Computed values

RPBE//r2SCAN+rVV10 run on α-cristobalite SiO2(101) with 4.9 Si-CH3 per nm², etch step (*O)3Si(CH3) + HF(g) + HF(g) → (*O)3SiF + CH4(g) + HF(g) (HF replacing CH3, with a second HF as the proton's relay), 1.63 nm² cell (remark: not checked against measurements) finished: co-adsorption energy of the two reactant molecules (negative if bound) = -0.41 eV, energy of reaction for infinitely separated reactants and products = -1.65 eV, ΔE_rxn from isolated reactants to adsorbed products (before desorption) = -1.71 eV, energy to remove the two co-adsorbed product molecules to the gas phase = 0.07 eV
HSE06-D3(BJ)//r2SCAN+rVV10 run on (10-10) surface of β-Si3N4 terminated by NH2 (4.5 nm⁻²) and NH (4.5 nm⁻²), etch step (*N)3Si(NH2) + HF(g) + NH3(g) → (*N)3SiF + NH3(g) + NH3(g) (HF replacing NH2, with NH3 as the proton's relay), 1.32 nm² cell (remark: not checked against measurements; a proton is already shared or passed in the adsorbed state) finished: co-adsorption energy of the two reactant molecules (negative if bound) = -1.41 eV